formula; space group; functional; remark; heat of formation [eV per atom]
Mg3ZnS2Te2; Pmm2; DFT (PBEsol); -; -0.95
ScMoV4; F-43m; DFT (PBEsol); -; 0.12
Mg4Zn2In; R-3m; PET-MAD-S 1.6 (machine-learned potential); -; -0.04
In2SiGeO6; P31m; HSE06 hybrid DFT; -; -1.77
Ca2TaN3; C2/c; DFT (PBEsol); -; -1.35
C5Ge4Si3; P3m1; rev-vdW-DF2; doubtful: it includes the strain energy of another functional's geometry; 0.60
Ga4Al; C2/m; PET-MAD-S 1.6 (machine-learned potential); -; 0.12
InGa3Al2Sb6; Cm; PET-OMAD-S (machine-learned potential); -; -0.11